Computed values

With LAK with a full core hole on r2SCAN geometries, we obtain for an O atom (neighbours Ga at 1.88 Å (which has 4 O), Zn at 1.97 Å (4 O), Zn at 2.02 Å (4 O), Zn at 2.42 Å (5 O)) in amorphous Ga-Zn mixed oxide with a molar Ga-to-Zn ratio of 1:2 (undefected host, quenched structure no. 7, broadening width 1 eV, energies corrected to reproduce the experimental peak in ZnO) (remark: not checked against measurements; a learned potential made the glass) an O K-edge absorption cross section at the 1st of 3 peaks of 0.99 Mb, a σ$_{peak}$ (O K-edge, 2nd of 3 peaks) of 0.81 Mb and an oxygen K-edge X-ray absorption cross section at peak 3 of 3 of 0.63 Mb.
Calculations on an O atom (neighbours Ga at 1.85 Å (which has 4 O), Ga at 1.95 Å (4 O), In at 2.19 Å (6 O), Zn at 2.29 Å (4 O)) in amorphous phase of In-Ga-Zn-O with 2:1:1 cation stoichiometry (undefected host, quenched structure no. 8, broadening width 1 eV, energies corrected to reproduce the experimental peak in ZnO) with LAK with a full core hole on r2SCAN geometries (remark: not checked against measurements; a learned potential made the glass) yield an O K-edge absorption cross section at the 1st of 2 peaks of 1.35 Mb and a σ$_{peak}$ (O K-edge, 2nd of 2 peaks) of 0.76 Mb.
Calculations on an O atom (of a hydroxyl; neighbours In at 2.16 Å (which has 6 O), In at 2.17 Å (5 O), In at 2.33 Å (5 O); H at 0.990 Å; 0.99 Å from the defect) at interstitial H (charge +1; as a hydroxyl; nearest metals In at 2.6 Å, In at 2.6 Å, In at 2.7 Å, Zn at 2.8 Å and Zn at 2.9 Å) in amorphous In-Zn mixed oxide with a molar In-to-Zn ratio of 2:1 (broadened by 1 eV, energy scale aligned to the experimental peak of ZnO) with LAK with a full core hole on r2SCAN geometries (remark: not checked against measurements; a learned potential made the glass) yield a σ$_{peak}$ of the O K-edge absorption (single peak) of 1.46 Mb.
With r2SCAN with a full core hole, we obtain for an O atom (of a hydroxyl; neighbours Ga at 2.11 Å (which has 6 O), In at 2.27 Å (6 O), In at 2.57 Å (6 O); H at 0.974 Å; 0.97 Å from the defect) at interstitial H (charge +1; as a hydroxyl; nearest metals Ga at 2.4 Å, In at 2.6 Å, In at 2.7 Å, In at 2.8 Å and In at 3.1 Å) in amorphous In-Ga mixed oxide with a molar In-to-Ga ratio of 3:1 (broadened by 1 eV, energy scale aligned to the experimental peak of ZnO) (remark: not checked against measurements; a learned potential made the glass) an O K-edge absorption cross section at the 1st of 3 peaks of 1.37 Mb, a σ$_{peak}$ (O K-edge, 2nd of 3 peaks) of 0.81 Mb and an oxygen K-edge X-ray absorption cross section at peak 3 of 3 of 0.46 Mb.
With r2SCAN with a full core hole, we obtain for an O atom (neighbours Ga at 1.86 Å (which has 4 O), In at 2.11 Å (5 O), In at 2.14 Å (4 O)) in a-InGaZnO$_{4}$ at a low density of 4.75 g/cm³ (undefected host, quenched structure no. 7, broadening width 1 eV, energies corrected to reproduce the experimental peak in ZnO) (remark: not checked against measurements; a learned potential made the glass) an O K-edge absorption cross section at the 1st of 2 peaks of 0.92 Mb and a σ$_{peak}$ (O K-edge, 2nd of 2 peaks) of 0.93 Mb.
With r2SCAN with half a core hole, we obtain for an O atom (neighbours Ga at 1.93 Å (which has 4 O), Zn at 1.97 Å (4 O), Ga at 2.01 Å (5 O), Zn at 2.19 Å (5 O)) in amorphous In-Ga-Zn oxide (In:Ga:Zn = 2:1:3) (defect-free, quenched sample 2, 1 eV broadening, energy scale calibrated to ZnO's measured peak) (remark: not checked against measurements; a learned potential made the glass) an O K-edge absorption cross section at the 1st of 2 peaks of 1.73 Mb and a σ$_{peak}$ (O K-edge, 2nd of 2 peaks) of 0.91 Mb.
Calculations on an O atom (neighbours Ga at 1.83 Å (which has 5 O), Ga at 1.92 Å (5 O), In at 2.16 Å (6 O)) in amorphous In-Ga oxide (In:Ga = 1:5) (defect-free, quenched sample 4, 1 eV broadening, energy scale calibrated to ZnO's measured peak) with r2SCAN with a full core hole (remark: not checked against measurements; a learned potential made the glass) yield an O K-edge absorption cross section at the 1st of 2 peaks of 1.34 Mb and a σ$_{peak}$ (O K-edge, 2nd of 2 peaks) of 0.76 Mb.
With LAK with a full core hole on r2SCAN geometries, we obtain for an O atom (neighbours Zn at 2.06 Å (which has 4 O), In at 2.13 Å (5 O), In at 2.13 Å (5 O), In at 2.19 Å (6 O)) in amorphous In-Ga-Zn oxide (In:Ga:Zn = 2:2:1) (defect-free, quenched sample 5, 1 eV broadening, energy scale calibrated to ZnO's measured peak) (remark: not checked against measurements; a learned potential made the glass) an O K-edge absorption cross section at the 1st of 2 peaks of 1.13 Mb and a σ$_{peak}$ (O K-edge, 2nd of 2 peaks) of 0.82 Mb.
With r2SCAN with half a core hole, we obtain for an O atom (neighbours Ga at 2.04 Å (which has 5 O), In at 2.25 Å (6 O), In at 2.28 Å (6 O), In at 2.32 Å (6 O)) in amorphous In-Ga mixed oxide with a molar In-to-Ga ratio of 2:1 (undefected host, quenched structure no. 6, broadening width 1 eV, energies corrected to reproduce the experimental peak in ZnO) (remark: not checked against measurements; a learned potential made the glass) an O K-edge absorption cross section at the 1st of 2 peaks of 1.17 Mb and a σ$_{peak}$ (O K-edge, 2nd of 2 peaks) of 0.99 Mb.
With r2SCAN with a full core hole, we obtain for an O atom (neighbours Ga at 1.87 Å (which has 4 O), Ga at 1.89 Å (4 O), Ga at 1.91 Å (3 O); 2.98 Å from the defect) at an O vacancy (charge 0; the missing O was bonded to 1 Ga and 2 Zn; nearest metals Ga at 1.4 Å, Zn at 1.5 Å, Zn at 1.8 Å, Ga at 3.3 Å and Ga at 3.4 Å) in amorphous Ga-Zn mixed oxide with a molar Ga-to-Zn ratio of 1:1 (broadened by 1 eV, energy scale aligned to the experimental peak of ZnO) (remark: not checked against measurements; a learned potential made the glass) a σ$_{peak}$ of the O K-edge absorption (single peak) of 1.40 Mb.
Calculations on an O atom (neighbours Zn at 2.06 Å (which has 5 O), In at 2.14 Å (5 O), In at 2.17 Å (6 O), In at 2.30 Å (6 O)) in amorphous phase of In-Ga-Zn-O with 2:3:1 cation stoichiometry (undefected host, quenched structure no. 8, broadening width 1 eV, energies corrected to reproduce the experimental peak in ZnO) with r2SCAN with half a core hole (remark: not checked against measurements; a learned potential made the glass) yield an O K-edge absorption cross section at the 1st of 4 peaks of 1.18 Mb, a σ$_{peak}$ (O K-edge, 2nd of 4 peaks) of 1.21 Mb, an oxygen K-edge X-ray absorption cross section at peak 3 of 4 of 0.86 Mb and an O K-edge absorption cross section at the 4th of 4 peaks of 0.46 Mb.
Calculations on an O atom (neighbours Ga at 1.95 Å (which has 5 O), Ga at 2.10 Å (5 O), In at 2.14 Å (5 O), In at 2.17 Å (6 O); 2.45 Å from the defect) at an O vacancy (charge 0; the missing O was bonded to 1 In, 2 Ga and 1 Zn; nearest metals Ga at 1.5 Å, Zn at 1.7 Å, Ga at 2.3 Å, In at 2.3 Å and Ga at 3.5 Å) in amorphous phase of In-Ga-Zn-O with 1:4:1 cation stoichiometry (broadened by 1 eV, energy scale aligned to the experimental peak of ZnO) with r2SCAN with half a core hole (remark: not checked against measurements; a learned potential made the glass) yield an O K-edge absorption cross section at the 1st of 4 peaks of 1.09 Mb, a σ$_{peak}$ (O K-edge, 2nd of 4 peaks) of 0.76 Mb, an oxygen K-edge X-ray absorption cross section at peak 3 of 4 of 0.97 Mb and an O K-edge absorption cross section at the 4th of 4 peaks of 0.57 Mb.
With LAK with a full core hole on r2SCAN geometries, we obtain for an O atom (neighbours Zn at 2.02 Å (which has 3 O), Zn at 2.05 Å (4 O), Zn at 2.08 Å (4 O), Zn at 2.11 Å (4 O), Zn at 2.17 Å (4 O); 2.75 Å from the defect) at an O vacancy (charge 0; the missing O was bonded to 4 Zn; nearest metals Zn at 1.7 Å, Zn at 1.8 Å, Zn at 1.9 Å, Zn at 2.1 Å and Zn at 3.2 Å) in amorphous In-Zn mixed oxide with a molar In-to-Zn ratio of 1:5 (broadened by 1 eV, energy scale aligned to the experimental peak of ZnO) (remark: not checked against measurements; a learned potential made the glass; it may ionize in a larger cell) an O K-edge absorption cross section at the 1st of 2 peaks of 1.20 Mb and a σ$_{peak}$ (O K-edge, 2nd of 2 peaks) of 0.40 Mb.
With LAK with a full core hole on r2SCAN geometries, we obtain for an O atom (neighbours Zn at 1.90 Å (which has 4 O), Zn at 1.92 Å (4 O), Zn at 1.96 Å (4 O), Zn at 2.34 Å (4 O); 2.35 Å from the defect) at an O vacancy (charge 0; the missing O was bonded to 1 Ga and 3 Zn; nearest metals Zn at 1.5 Å, Ga at 1.6 Å, Zn at 2.0 Å, Zn at 2.7 Å and Zn at 3.5 Å) in amorphous In-Ga-Zn oxide (In:Ga:Zn = 1:3:6) (1 eV broadening, energy scale calibrated to ZnO's measured peak) (remark: not checked against measurements; a learned potential made the glass) an O K-edge absorption cross section at the 1st of 4 peaks of 1.02 Mb, a σ$_{peak}$ (O K-edge, 2nd of 4 peaks) of 0.72 Mb, an oxygen K-edge X-ray absorption cross section at peak 3 of 4 of 0.44 Mb and an O K-edge absorption cross section at the 4th of 4 peaks of 0.49 Mb.
With r2SCAN with half a core hole, we obtain for an O atom (neighbours In at 2.13 Å (which has 6 O), In at 2.14 Å (6 O), In at 2.21 Å (6 O)) in amorphous phase of In-Ga-Zn-O with 4:1:1 cation stoichiometry (undefected host, quenched structure no. 1, broadening width 1 eV, energies corrected to reproduce the experimental peak in ZnO) (remark: not checked against measurements; a learned potential made the glass) an O K-edge absorption cross section at the 1st of 3 peaks of 1.12 Mb, a σ$_{peak}$ (O K-edge, 2nd of 3 peaks) of 0.99 Mb and an oxygen K-edge X-ray absorption cross section at peak 3 of 3 of 0.79 Mb.
Calculations on an O atom (neighbours Zn at 1.95 Å (which has 4 O), Zn at 2.01 Å (4 O), Zn at 2.02 Å (4 O), In at 2.28 Å (6 O)) in amorphous In-Zn oxide (In:Zn = 1:3) (defect-free, quenched sample 5, 1 eV broadening, energy scale calibrated to ZnO's measured peak) with r2SCAN with half a core hole (remark: not checked against measurements; a learned potential made the glass) yield an O K-edge absorption cross section at the 1st of 4 peaks of 1.18 Mb, a σ$_{peak}$ (O K-edge, 2nd of 4 peaks) of 0.80 Mb, an oxygen K-edge X-ray absorption cross section at peak 3 of 4 of 0.82 Mb and an O K-edge absorption cross section at the 4th of 4 peaks of 0.48 Mb.
Calculations on the mean spectrum of 8 random O atoms in amorphous In-Ga-Zn oxide (In:Ga:Zn = 10:1:1) (defect-free, quenched sample 6, 1 eV broadening, energy scale calibrated to ZnO's measured peak) with LAK with a full core hole on r2SCAN geometries (remark: not checked against measurements; a learned potential made the glass) yield an O K-edge absorption cross section at the 1st of 2 peaks of 0.93 Mb and a σ$_{peak}$ (O K-edge, 2nd of 2 peaks) of 0.70 Mb.
Calculations on an O atom (neighbours Ga at 1.85 Å (which has 4 O), Zn at 1.91 Å (4 O), In at 2.18 Å (6 O)) in amorphous phase of In-Ga-Zn-O with 1:2:1 cation stoichiometry (undefected host, quenched structure no. 8, broadening width 1 eV, energies corrected to reproduce the experimental peak in ZnO) with r2SCAN with a full core hole (remark: not checked against measurements; a learned potential made the glass) yield an O K-edge absorption cross section at the 1st of 3 peaks of 1.20 Mb, a σ$_{peak}$ (O K-edge, 2nd of 3 peaks) of 0.98 Mb and an oxygen K-edge X-ray absorption cross section at peak 3 of 3 of 0.49 Mb.
Calculations on an O atom (neighbours Zn at 1.88 Å (which has 4 O), Zn at 1.97 Å (4 O), Zn at 2.01 Å (4 O), Zn at 2.06 Å (4 O)) in amorphous Ga-Zn oxide (Ga:Zn = 1:5) (defect-free, quenched sample 1, 1 eV broadening, energy scale calibrated to ZnO's measured peak) with r2SCAN with half a core hole (remark: not checked against measurements; a learned potential made the glass) yield an O K-edge absorption cross section at the 1st of 3 peaks of 1.36 Mb, a σ$_{peak}$ (O K-edge, 2nd of 3 peaks) of 0.49 Mb and an oxygen K-edge X-ray absorption cross section at peak 3 of 3 of 0.51 Mb.
Calculations on an O atom (neighbours Ga at 1.86 Å (which has 4 O), Ga at 1.88 Å (5 O), Zn at 2.04 Å (5 O), Ga at 2.31 Å (5 O)) in amorphous In-Ga-Zn oxide (In:Ga:Zn = 4:2:3) (defect-free, quenched sample 6, 1 eV broadening, energy scale calibrated to ZnO's measured peak) with r2SCAN with a full core hole (remark: not checked against measurements; a learned potential made the glass) yield an O K-edge absorption cross section at the 1st of 2 peaks of 1.30 Mb and a σ$_{peak}$ (O K-edge, 2nd of 2 peaks) of 0.83 Mb.
With LAK with a full core hole on r2SCAN geometries, we obtain for an O atom (neighbours Ga at 1.94 Å (which has 3 O), Zn at 2.01 Å (4 O), Ga at 2.03 Å (4 O), Ga at 2.05 Å (5 O); 2.3 Å from the defect) at an O vacancy (charge 0; the missing O was bonded to 3 Ga; nearest metals Ga at 1.5 Å, Ga at 1.6 Å, Ga at 2.1 Å, Ga at 3.6 Å and Ga at 3.7 Å) in amorphous Ga-Zn mixed oxide with a molar Ga-to-Zn ratio of 5:1 (broadened by 1 eV, energy scale aligned to the experimental peak of ZnO) (remark: not checked against measurements; a learned potential made the glass) an O K-edge absorption cross section at the 1st of 5 peaks of 1.29 Mb, a σ$_{peak}$ (O K-edge, 2nd of 5 peaks) of 0.69 Mb, an oxygen K-edge X-ray absorption cross section at peak 3 of 5 of 0.60 Mb, an O K-edge absorption cross section at the 4th of 5 peaks of 0.65 Mb and an O K-edge absorption cross section at the 5th of 5 peaks of 0.40 Mb.
Calculations on an O atom (of a hydroxyl; neighbours In at 2.12 Å (which has 6 O), In at 2.14 Å (6 O); H at 0.978 Å; 0.98 Å from the defect) at interstitial H (charge +1; as a hydroxyl; nearest metals Zn at 2.3 Å, In at 2.5 Å, In at 2.6 Å, In at 2.8 Å and In at 2.9 Å) in amorphous In-Zn mixed oxide with a molar In-to-Zn ratio of 1:2 (broadened by 1 eV, energy scale aligned to the experimental peak of ZnO) with r2SCAN with half a core hole (remark: not checked against measurements; a learned potential made the glass) yield an O K-edge absorption cross section at the 1st of 2 peaks of 0.62 Mb and a σ$_{peak}$ (O K-edge, 2nd of 2 peaks) of 1.44 Mb.
With r2SCAN with half a core hole, we obtain for an O atom (neighbours Ga at 1.96 Å (which has 5 O), Zn at 2.08 Å (5 O), In at 2.15 Å (6 O), In at 2.18 Å (5 O)) in amorphous phase of In-Ga-Zn-O with 1:1:2 cation stoichiometry (undefected host, quenched structure no. 7, broadening width 1 eV, energies corrected to reproduce the experimental peak in ZnO) (remark: not checked against measurements; a learned potential made the glass) an O K-edge absorption cross section at the 1st of 3 peaks of 1.06 Mb, a σ$_{peak}$ (O K-edge, 2nd of 3 peaks) of 0.98 Mb and an oxygen K-edge X-ray absorption cross section at peak 3 of 3 of 0.48 Mb.
Calculations on an O atom (of a hydroxyl; neighbours Ga at 1.94 Å (which has 4 O), Zn at 2.11 Å (4 O), Zn at 2.14 Å (4 O); H at 0.974 Å; 0.97 Å from the defect) at interstitial H (charge +1; as a hydroxyl; nearest metals Ga at 2.4 Å, Zn at 2.5 Å, Zn at 2.6 Å, Ga at 2.8 Å and Ga at 3.1 Å) in amorphous Ga-Zn mixed oxide with a molar Ga-to-Zn ratio of 2:1 (broadened by 1 eV, energy scale aligned to the experimental peak of ZnO) with LAK with a full core hole on r2SCAN geometries (remark: not checked against measurements; a learned potential made the glass) yield a σ$_{peak}$ of the O K-edge absorption (single peak) of 1.72 Mb.
With LAK with a full core hole on r2SCAN geometries, we obtain for an O atom (neighbours Ga at 1.85 Å (which has 4 O), Ga at 1.89 Å (5 O), Ga at 1.92 Å (5 O)) in Ga$_{2}$O$_{3}$ with an amorphous structure (undefected host, quenched structure no. 6, broadening width 1 eV, energies corrected to reproduce the experimental peak in ZnO) (remark: not checked against measurements; a learned potential made the glass) an O K-edge absorption cross section at the 1st of 4 peaks of 0.89 Mb, a σ$_{peak}$ (O K-edge, 2nd of 4 peaks) of 0.78 Mb, an oxygen K-edge X-ray absorption cross section at peak 3 of 4 of 0.92 Mb and an O K-edge absorption cross section at the 4th of 4 peaks of 0.40 Mb.
With r2SCAN with half a core hole, we obtain for an O atom (neighbours Ga at 1.88 Å (which has 4 O), In at 2.06 Å (4 O), In at 2.23 Å (6 O); 1.68 Å from the defect) at an O vacancy (charge +2; the missing O was bonded to 1 In, 1 Ga and 1 Zn; nearest metals Ga at 1.9 Å, Zn at 2.0 Å, In at 2.6 Å, Ga at 3.3 Å and Ga at 3.3 Å) in amorphous phase of In-Ga-Zn-O with 2:1:2 cation stoichiometry (broadened by 1 eV, energy scale aligned to the experimental peak of ZnO) (remark: not checked against measurements; a learned potential made the glass; includes a lasting rearrangement of the glass) an O K-edge absorption cross section at the 1st of 2 peaks of 1.10 Mb and a σ$_{peak}$ (O K-edge, 2nd of 2 peaks) of 0.75 Mb.